At the DFT (r2SCAN) level, the rhombohedral BaSrMgPd (11-20) surface (space group No. 160) (4.6 Å film) shows a N(E) within ~0.2 eV of EF of 0.495 states/eV per atom.

At the DFT (LDA) level, tetragonal ScPt2Zn (space group No. 123) shows a N(E) within ~0.2 eV of EF of 0.275 states/eV per atom and an average vF of 7.665 10⁵ m/s.

At the r2SCAN+SOC level, the rhombohedral MgPd4Sn2 (0001) surface (space group No. 166) (14.5 Å film) shows a N(E) within ~0.2 eV of EF of 0.470 states/eV per atom.

At the DFT-PBEsol level, the hexagonal Zr3Rh2AuAl3 (10-10) surface (space group No. 189) (18.8 Å film) shows a N(E) within ~0.2 eV of EF of 0.567 states/eV per atom.

At the DFT (r2SCAN) level, the hexagonal Sc3NiAl5 (10-10) surface (space group No. 189) (5.8 Å film) shows a N(E) within ~0.2 eV of EF of 0.955 states/eV per atom.

At the vdW-DF-C09 level, a (110) film of RuB2 (ruthenium diboride) (about 7 Å thick, with C for the outermost B) shows a N(E) within ~0.2 eV of EF of 0.359 states/eV per atom.

According to hybrid DFT (HSE06), the hexagonal Ba2CuZn (10-10) surface (space group No. 194) (11.6 Å film) (remark: doubtful: the k-mesh, or the interpolation on it, may be too coarse) has a N(E) within ~0.2 eV of EF of 0.726 states/eV per atom.

According to DFT (LDA), the tetragonal Ta3Ru2Al (110) surface (space group No. 123) (4.2 Å film) has a N(E) within ~0.2 eV of EF of 1.113 states/eV per atom.